DFT results

Task: estimate the r²SCAN+rVV10 result for a surface Si atom (bonded to 3 Si, and to Hf of the adsorbate; 0.2 Å below the adsorbate-free surface's top heavy atom; one of 2 alike) beside the adsorbed product of the step HfCl4 → HfCl3* + Cl* on unpassivated silicon (100) in the p(2×2) tilted-dimer structure (adsorbed at a surface density of 0.85 × 10¹⁴ per cm²) (remark: the product may have lower forms).
Answer: shortest bond length Si-Si 2.37 Å, longest bond length Si-Si 2.40 Å and bond length Si-Hf (to the adsorbate) 2.73 Å